Computed values

r²SCAN run on CuPt2Ni (#123) finished: imaginary part of the dielectric constant due to interband transitions at 3 eV = 12, imaginary part of the dielectric constant due to interband transitions at 5 eV = 4.9
r2SCAN+rVV10 run on PbCs2GeBr6 (#225) finished: normalized first moment of the occupied Ge 4s projected density of states about the VBM = -7.14 eV, number of electrons in occupied 4p states per Ge atom = 1.7, number of electrons in occupied 4p states per Br atom = 5.5, normalized first moment of the occupied Br 4p projected density of states about the VBM = -3.09 eV
r²SCAN run on Pd4ScSr2Ge3 (#115) (remark: metallic, and in good metals electrons carry most of the heat) finished: K/G = 2.80, speed of sound (longitudinal) = 4.35 km/s, vt = 2.14 km/s, average sound velocity = 2.40 km/s, Debye temp. = 262 K, κL,min = 0.64 W/m-K
r²SCAN run on MgAg2Zn10 (Fmmm) finished: N_4d(EF) of Ag in states/(eV·Ag atom) = 0.031, N_3d(EF) of Zn in states/(eV·Zn atom) = 0.006
r²SCAN run on GaPdBa (#12) finished: colour parameter L* = 81, a* (CIELAB colour) = 1, yellowness (b*) = 15, CIE 1976 a,b chroma = 15
r²SCAN run on Nb3Ti5 (#25) finished: largest spin magnetic moment in an atom-centered sphere = 0.92 μB, energy of the most stable non-altermagnetic spin configuration with respect to the most stable altermagnetic one = -53 meV per magnetic atom
r²SCAN run on Pa2BiAcO8 (#47) finished: formation energy per atom = -3.3 eV atom⁻¹
r²SCAN run on Ga4CuRuSc2 (#38) finished: magnitude of CQ(Cu) = 19.1 MHz, highest Cu NQR frequency = 9.69 MHz